Computed values

## GaAs (gallium arsenide), substitutional Ti on the Ga site
r2SCAN results
Bader charge of the Ti atom (defect charge +1): 1.55 e
Bader charge of the Ti atom (defect charge 0): 1.45 e
Bader charge of the Ti atom (defect charge -1): 1.28 e

## bare a-InGaZnO4, C atom (in C4H10Al; bonded to 3 H and C; C-C 1.53 Å) of reacted AlEt3 (split into C4H10Al (on O) and C2H5 (on Ga)), coverage 0.86 per nm²
PBEsol ΔSCF on r²SCAN+rVV10 geometries results
remark: its lab check passed, but had no case like this; one small patch, and a learned potential made the glass; other products may be lower
core-level C 1s binding energy (from the vacuum level of the adsorbate-free surface, calibrated to one measured line): 289.58 eV

## ordered Hf0.5Zr0.5O2 [Pc], interstitial H atom, polar orthorhombic phase, Hf and Zr in alternate (001) planes, charge 0, spin 1/2, about C1 symmetry, nucleus: Hf with 7 O at 2.04 to 2.31 Å and 1 H at 2.41 Å, 3.37 Å from the atom with the most spin
r²SCAN on HSE06 geometries results
remark: hardly checked against measurements for such a metal; this charge is never the stable one; the isotropic part lacks core polarization
isotropic ¹⁷⁷Hf hyperfine coupling a: -13.4 MHz
axial ¹⁷⁷Hf hyperfine coupling b (A∥ = a + 2b): 0.95 MHz

## the reaction Al(CH3CH(CH2)CH3)(CH2CHCH2)* → Al(CH3CH(CH2)CH3)* + CH2CHCH2* on Al/Co-terminated CoAl(110)
rev-vdW-DF2 results
Al-C distance in the transition state (breaking bond): 3.38 Å
magnitude of the transition state's imaginary frequency (rigid slab): 35 cm-1
net Bader charge on the adsorbate in the transition state: 0.41 e
zero-point correction to the forward barrier: -0.02 eV